First-principles data

Li₂SeBr₆ (P-31m, no. 162); r²SCAN with spin–orbit coupling; valence-band spin splitting Δ_v 0.00 meV; spin-splitting parameter α of the valence band 0.00 eV Å; energy separation of the spin-split conduction bands 0.00 meV; coefficient α of the linear-in-k spin splitting in the conduction band 0.00 eV Å
Mn₄In₄Se₅S₅ (Cm, no. 8); r²SCAN+rVV10; stiffness coefficient c11 55.6 GPa; stiffness coefficient c12 17.1 GPa; stiffness coefficient c13 21.8 GPa; stiffness coefficient c22 85.8 GPa; stiffness coefficient c23 37.2 GPa; stiffness coefficient c33 77.7 GPa
C₁₈H₃₄CoN₄O₁₄ (P-1, no. 2); r²SCAN+rVV10; shortest H–O bond length 0.98 Å; shortest N–H bond length 1.02 Å; shortest H–C bond length 1.08 Å; shortest C–O bond length 1.26 Å; shortest N–C bond length 1.33 Å; C–C nearest-neighbor distance 1.36 Å
Ca₃La₂Sb₃O₁₄ (C2/m, no. 12); r²SCAN; total magnetic moment per atom 0.0 Bohr magnetons per atom